Simulation summary

* SiH4 adsorbed at the Si-terminated (011) face of MnP-structured RhSi, with axes b < a < c: detailed balance with unit sticking on rev-vdW-DF2 (remark: this method missed its lab check on binding energies) log10 of the desorption rate constant in s⁻¹ (200 °C) 11.1, log10 of the desorption rate constant in s⁻¹ (300 °C) 11.7, log10 of the desorption rate constant in s⁻¹ (400 °C) 12.1
* BH2OH* on Mo(111): detailed balance with unit sticking on RPBE//rev-vdW-DF2 (remark: the same calculation in rev-vdW-DF2 missed its lab check on binding energies) log10 of the desorption rate constant in s⁻¹ (200 °C) 4.9, log10 of the desorption rate constant in s⁻¹ (300 °C) 7.0, log10 of the desorption rate constant in s⁻¹ (400 °C) 8.5
* AlF on Al-terminated gamma-TiAl(110): detailed balance with unit sticking on optB88-vdW//rev-vdW-DF2 (remark: the same calculation in rev-vdW-DF2 missed its lab check on binding energies) log10 of the desorption rate constant in s⁻¹ (200 °C) -5.3, log10 of the desorption rate constant in s⁻¹ (300 °C) -1.7, log10 of the desorption rate constant in s⁻¹ (400 °C) 0.8
* CO adsorbed on the Ni/Si-terminated NiSi(111) surface: detailed balance with unit sticking on RPBE//rev-vdW-DF2 (remark: the same calculation in rev-vdW-DF2 missed its lab check on binding energies) log10 of the desorption rate constant in s⁻¹ (200 °C) 9.4, log10 of the desorption rate constant in s⁻¹ (300 °C) 10.5, log10 of the desorption rate constant in s⁻¹ (400 °C) 11.2
* IrI3 adsorbed on Si-terminated IrSi(011) (axes b < a < c): detailed balance with unit sticking on r2SCAN+rVV10//rev-vdW-DF2 (remark: the same calculation in rev-vdW-DF2 missed its lab check on binding energies) log10 of the desorption rate constant in s⁻¹ (200 °C) -40.4, log10 of the desorption rate constant in s⁻¹ (300 °C) -30.1, log10 of the desorption rate constant in s⁻¹ (400 °C) -22.9
* CH3CH(CH3)CH3 adsorbed on the Hf/N-terminated HfN(100) surface: detailed balance with unit sticking on rev-vdW-DF2 (remark: this method missed its lab check on binding energies; the program warned about an electronic state) log10 of the desorption rate constant in s⁻¹ (200 °C) 11.6, log10 of the desorption rate constant in s⁻¹ (300 °C) 12.2, log10 of the desorption rate constant in s⁻¹ (400 °C) 12.6
* CH3NHCHCH2 adsorbed on Ru(0001): detailed balance with unit sticking on rev-vdW-DF2 (remark: this method missed its lab check on binding energies) log10 of the desorption rate constant in s⁻¹ (200 °C) -3.5, log10 of the desorption rate constant in s⁻¹ (300 °C) 0.3, log10 of the desorption rate constant in s⁻¹ (400 °C) 3.0
* CH3NC(CH3)NCH2 on Ni-terminated δ-Ni2Si(100), axes b < a < c: detailed balance with unit sticking on rev-vdW-DF2 (remark: this method missed its lab check on binding energies) log10 of the desorption rate constant in s⁻¹ (200 °C) -9.8, log10 of the desorption rate constant in s⁻¹ (300 °C) -4.9, log10 of the desorption rate constant in s⁻¹ (400 °C) -1.4
* Mo(C6H6)2 bound to the silicon-terminated (10-11) face of hexagonal-phase MoSi2: detailed balance with unit sticking on optB88-vdW//rev-vdW-DF2 (remark: the same calculation in rev-vdW-DF2 missed its lab check on binding energies) log10 of the desorption rate constant in s⁻¹ (200 °C) 2.9, log10 of the desorption rate constant in s⁻¹ (300 °C) 5.2, log10 of the desorption rate constant in s⁻¹ (400 °C) 6.8
* IrCp(CO)2 adsorbed on Ir(111): detailed balance with unit sticking on r2SCAN+rVV10//rev-vdW-DF2 (remark: the same calculation in rev-vdW-DF2 missed its lab check on binding energies) log10 of the desorption rate constant in s⁻¹ (200 °C) -24.1, log10 of the desorption rate constant in s⁻¹ (300 °C) -16.6, log10 of the desorption rate constant in s⁻¹ (400 °C) -11.3
* CH2NH adsorbed on Cu(111): detailed balance with unit sticking on optB88-vdW//rev-vdW-DF2 (remark: the same calculation in rev-vdW-DF2 missed its lab check on binding energies) log10 of the desorption rate constant in s⁻¹ (200 °C) 8.6, log10 of the desorption rate constant in s⁻¹ (300 °C) 9.8, log10 of the desorption rate constant in s⁻¹ (400 °C) 10.6
* CH2CNH* on Rh(111): detailed balance with unit sticking on optB88-vdW//rev-vdW-DF2 (remark: the same calculation in rev-vdW-DF2 missed its lab check on binding energies) log10 of the desorption rate constant in s⁻¹ (200 °C) -5.0, log10 of the desorption rate constant in s⁻¹ (300 °C) -0.9, log10 of the desorption rate constant in s⁻¹ (400 °C) 1.9